1. ZrO2, tetragonal, S.G. P42/nmc, 6.25% of cation sites occupied by Ce, lattice-matched to the polar phase's (111) plane under -3% biaxial strain, own minimum-energy orientation, cation disorder from a single Zr30Ce2O64 SQS: r²SCAN+rVV10 (remark: the tetragonal cell is distorted, and is tetragonal only on average) density (ρ) 6.013 g/cm3, effective infrared-active mode frequency 281 cm⁻¹
2. TaN (tantalum nitride) (Fm-3m), random distribution of Si on the Ta sublattice, 12% of Ta sites, equivalent to 5.8 per 100 total lattice sites: GGA-PBEsol (remark: the perfect host distorts too; many defects may have changed form on relaxing) D_calc 14.2 g/cm3, (V − V_perfect)/V_perfect at equal number of lattice sites (uncertainty ≥ 0.5 pp) -1.3 %
3. wurtzite Al0.75Sc0.25N with Zr on 6.25% of the cation sites and compensating vacancies on 2.08% of the cation sites, (0001) film at 0% biaxial strain, one quasi-random Al32Sc12Zr3N48 cell: r²SCAN+rVV10 density (ρ) 3.545 g/cm3, effective frequency of polar phonons polarized perpendicular to c 607 cm⁻¹, effective polar phonon frequency (∥ c) 447 cm⁻¹
4. Ga-doped tetragonal (P42/nmc) Hf0.5Zr0.5O2 with Ga on 6.25% of cation sites and compensating vacancies on 1.56% of O sites, lattice-matched to the polar phase's (001) plane under 0% biaxial strain, own minimum-energy orientation, cation disorder from a single Hf15Zr15Ga2O63 SQS: r²SCAN+rVV10 (remark: the tetragonal cell is distorted, and is tetragonal only on average) density (ρ) 8.079 g/cm3, effective infrared-active mode frequency 195 cm⁻¹
5. GaN (wurtzite), Y content 4.17% of cation sites, σ = 0, single SQS configuration, Ga46Y2N48: r²SCAN+rVV10 density (ρ) 6.080 g/cm3, effective frequency of polar phonons polarized perpendicular to c 546 cm⁻¹, effective polar phonon frequency (∥ c) 518 cm⁻¹
6. tetragonal (P42/nmc) Hf0.5Zr0.5O2 with Gd on 6.25% of the cation sites and compensating vacancies on 1.56% of the O sites, clamped to the polar phase's (001) plane at 0% biaxial strain, in its own lowest orientation, one quasi-random Hf15Zr15Gd2O63 cell: r²SCAN+rVV10 (remark: the tetragonal cell is distorted, and is tetragonal only on average) density (ρ) 8.206 g/cm3, effective infrared-active mode frequency 223 cm⁻¹
7. HfO2:Sc (Pca2₁, 6.25% cation-site substitution, 1.56% of O sites vacant for charge balance), (001) film, -3% epitaxial strain, one Hf30Sc2O63 SQS supercell: r²SCAN+rVV10 density (ρ) 10.524 g/cm3, effective infrared-active mode frequency 336 cm⁻¹
8. charge-compensated Ta-doped monoclinic ZrO2 (P21/c) with Ta on 12.5% of the metal sites and metal vacancies on 3.12% of the metal sites, σ = 0, single SQS configuration, Zr27Ta4O64: r²SCAN+rVV10 density (ρ) 6.322 g/cm3, effective infrared-active mode frequency 344 cm⁻¹